Calculated properties

DFT (PBEsol) gives SnTiBa$_{2}$O$_{6}$ [P4/mmm, #123] (-3% (110) biaxial strain) (remark: doubtful) an E$_{strain}$ of 27.72 meV per atom.

PET-MAD-S 1.6 (machine-learned potential) gives Zr$_{6}$HfCN$_{6}$ [Cm, #8] (+0.75% (100) biaxial strain) an E$_{strain}$ of 2.027 meV per atom and an average in-plane normal stress (+ tensile, − compressive) of 3.505 GPa.

PET-OMat-S (machine-learned potential) predicts that MoWNb [P3m1, #156] (-1% (0001) biaxial strain) has an E$_{strain}$ of 3.078 meV per atom and an average in-plane normal stress (+ tensile, − compressive) of -2.998 GPa.

PET-OMAD-S (machine-learned potential) predicts that HfZrGe2O8 [P422] (+1.2% biaxial strain in the (001) plane) has an E$_{strain}$ of 3.771 meV per atom and an average in-plane normal stress (+ tensile, − compressive) of 4.931 GPa.

DFT (PBEsol) gives Ti2MoPtSi4 [Pm] (+3% biaxial strain in the (001) plane) an E$_{strain}$ of 3.288 meV per atom and an average in-plane normal stress (+ tensile, − compressive) of 1.951 GPa.

MACE-MPA-0 (machine-learned potential) gives HfGe$_{2}$Si$_{3}$N$_{8}$ [C2, #5] (-2% (001) biaxial strain) an E$_{strain}$ of 10.08 meV per atom and an average in-plane normal stress (+ tensile, − compressive) of -7.577 GPa.

PET-OMAD-S (machine-learned potential) predicts that PtPdGeSi [Pm, #6] (+1% (001) biaxial strain) has an E$_{strain}$ of 2.021 meV per atom and an average in-plane normal stress (+ tensile, − compressive) of 2.116 GPa.

PET-OMAD-S (machine-learned potential) gives HfSiO4 [Cmmm] (-3% biaxial strain in the (001) plane) an E$_{strain}$ of 28.34 meV per atom and an average in-plane normal stress (+ tensile, − compressive) of -15.54 GPa.

DFT (PBEsol) predicts that Mg$_{2}$CaSb$_{2}$ [P$\bar{3}$m1, #164] (+1.2% (10$\bar{1}$0) biaxial strain) has an E$_{strain}$ of 1.992 meV per atom and an average in-plane normal stress (+ tensile, − compressive) of 0.941 GPa.

PET-OMat-S (machine-learned potential) predicts that cubic BaZrO3 [Pm-3m] (-0.5% uniaxial strain along [111]) has an E$_{strain}$ of 0.240 meV per atom and an applied uniaxial stress (σ > 0 for tension) of -1.043 GPa.

PET-OMat-S (machine-learned potential) gives ordered AlAs$_{0.5}$Sb$_{0.5}$ [R3m, #160] (+1.5% (0001) biaxial strain) an E$_{strain}$ of 4.410 meV per atom and an average in-plane normal stress (+ tensile, − compressive) of 1.731 GPa.

SevenNet-0 (machine-learned potential) gives VAgK$_{2}$Se$_{4}$ [Fddd, #70] (-3% (001) biaxial strain, out-of-plane dimension fixed) an E$_{strain}$ of 7.405 meV per atom and an average in-plane normal stress (+ tensile, − compressive) of -1.419 GPa.

GFN1-xTB (tight binding) gives SiGe3 [P-4m2] (+1.2% biaxial strain in the (001) plane) an E$_{strain}$ of 2.316 meV per atom and an average in-plane normal stress (+ tensile, − compressive) of 1.272 GPa.

r2SCAN meta-GGA gives YbNaS$_{2}$ [R$\bar{3}$m, #166] (under uniaxial strain of -1% in the [0001] direction) (remark: 4f levels left out) an E$_{strain}$ of 0.504 meV per atom and an applied uniaxial stress (σ > 0 for tension) of -0.721 GPa.

GFN1-xTB (tight binding) predicts that ordered Ga$_{0.8}$Al$_{0.2}$P [Imm2, #44] (-1% (010) biaxial strain) has an E$_{strain}$ of 2.015 meV per atom and an average in-plane normal stress (+ tensile, − compressive) of -1.464 GPa.

r2SCAN meta-GGA predicts that zinc-blende GaAs [F-43m] (+3% biaxial strain in the (001) plane) has an E$_{strain}$ of 14.69 meV per atom and an average in-plane normal stress (+ tensile, − compressive) of 3.309 GPa.

PET-OMat-S (machine-learned potential) predicts that Cu$_{2}$NiCo [P3m1, #156] (-1% (0001) biaxial strain) has an E$_{strain}$ of 2.531 meV per atom and an average in-plane normal stress (+ tensile, − compressive) of -3.702 GPa.

MACE-MPA-0 (machine-learned potential) gives a sheet of WMoTe4 (+1.2% biaxial strain in its plane) an E$_{strain}$ of 3.312 meV per atom and a mean normal membrane stress (tension positive) of 1.159 N/m.

DFT (PBEsol) predicts that AlH3 [R-3c] (-2.25% biaxial strain in the (10-10) plane, other dimensions held) has an E$_{strain}$ of 3.736 meV per atom and an average in-plane normal stress (+ tensile, − compressive) of -3.099 GPa.

r2SCAN meta-GGA gives TiSiO$_{4}$ [F$\bar{4}$3m, #216] (+2.4% shear deformation between [110] and [001]) (remark: doubtful: it includes the strain energy of another functional's geometry) an E$_{strain}$ of 1.460 meV per atom.

AM05 gives A15 Nb$_{3}$Sb (-1.2% (001) biaxial strain) an E$_{strain}$ of 6.794 meV per atom and an average in-plane normal stress (+ tensile, − compressive) of -5.005 GPa.

PBE+D3(BJ) gives SbSI [Pnma, #62] (+1% (001) biaxial strain) an E$_{strain}$ of 0.814 meV per atom and an average in-plane normal stress (+ tensile, − compressive) of 0.471 GPa.

DFT (PBEsol) gives ordered Hf$_{0.75}$Zr$_{0.25}$O$_{2}$ [P$\bar{4}$m2, #115] (+2% (100) biaxial strain) an E$_{strain}$ of 7.308 meV per atom and an average in-plane normal stress (+ tensile, − compressive) of 5.344 GPa.

DFT (PBEsol) predicts that CdTe (under uniaxial strain of -1% in the [111] direction) has an E$_{strain}$ of 0.606 meV per atom and an applied uniaxial stress (σ > 0 for tension) of -0.501 GPa.